At the LDA level, Sr4ZrTi3O12 (Im-3m, no. 229) (remark: doubtful: it includes the strain energy of another functional's geometry) shows a ΔE_mix vs. Pm-3m SrTiO3 and Pm-3m SrZrO3 of 12.92 meV/atom.
At the PBEsol level, Sr2ZrTiO6 (Fm-3m, no. 225) (remark: doubtful: the cell and its end members may not have kept one structure) shows a ΔE_mix vs. Pm-3m SrTiO3 and Pm-3m SrZrO3 of 1.005 meV/atom.